First-principles data

Crystal  Symmetry  Case  Theory  Remark  Result
Co2LaTaN4  I-4m2  at a pressure of 6 GPa  DFT (PBEsol)  -  magnetic moment 0.52 μB per atom
MnSnN2  P3m1  -  rev-vdW-DF2  -  formation energy 0.05 eV per atom
YLuAl2O6  P-3m1  +2% biaxial strain in the (0001) plane, other dimensions held  LAK  -  calculated band gap 4.27 eV
InAl3As4  P-43m  +2.25% uniaxial strain along [001]  GLLB-SC  -  hole mass (harmonic mean over directions) 0.239 m_e
B2 RuAl  -  -  WC  -  density of states within about 0.2 eV of the Fermi level 0.784 states/eV per atom; mean Fermi velocity 5.619 10⁵ m/s
Y2GeSiO7  Pm  -  MACE-MPA-0 (machine-learned potential)  -  bulk modulus 101 GPa
NbMoSe3Te  P3m1  +2% biaxial strain in (0001), no Poisson relaxation  optB88-vdW  -  density of states within about 0.2 eV of the Fermi level 0.562 states/eV per atom; energy relative to the unstrained cell 9.831 meV/atom; mean in-plane stress, positive in tension 3.388 GPa
Si2GeP4  P21/m  -  DFT (r2SCAN)  -  formation energy 0.13 eV per atom
ErZn5  P6/mmm  -  DFT (r2SCAN)  -  magnetic moment 0.47 μB per atom
TlBiCl4  Cmmm  -  GLLB-SC  -  hole mass (harmonic mean over directions) 0.680 m_e
SiWO4  Cmmm  -  DFT (LDA)  without LO-TO splitting  highest zone-center phonon 909 cm⁻¹
fluorite-type NiSi2  -  uniaxially strained by +3% along [001], zero transverse strain  DFT (PBEsol)  without LO-TO splitting  highest zone-center phonon 321 cm⁻¹